When TlMgCa in #62 is calculated with r²SCAN+rVV10, the modulus of elasticity in shear is 20 GPa and the Young's modulus is 51 GPa. When CdGaSbS in Pmn21 is calculated with r²SCAN+rVV10, the modulus of elasticity in shear is 25 GPa and the Young's modulus is 65 GPa. When Cs₂Sb₃Te₆ in #12 is calculated with r²SCAN+rVV10, the modulus of elasticity in shear is 11 GPa and the Young's modulus is 29 GPa. When Ga₁₁BiBa₂O₂₀ in #8 is calculated with DFT-r2SCAN, the modulus of elasticity in shear is 51 GPa and the Young's modulus is 130 GPa. We ran r²SCAN+rVV10 on Al₉Sr₁₉N₉ in #12 and found that its modulus of elasticity in shear is 19 GPa and its Young's modulus is 48 GPa. We ran r²SCAN+U on V₂Cu₂CaO₈ in #14 and found that its modulus of elasticity in shear is 31 GPa and its Young's modulus is 83 GPa. We ran r²SCAN+rVV10 on Sn₂InAs in #122 and found that its modulus of elasticity in shear is 23 GPa and its Young's modulus is 60 GPa. When inverse Heusler AlCoFe₂ is calculated with DFT-r2SCAN, the modulus of elasticity in shear is 63 GPa and the Young's modulus is 168 GPa.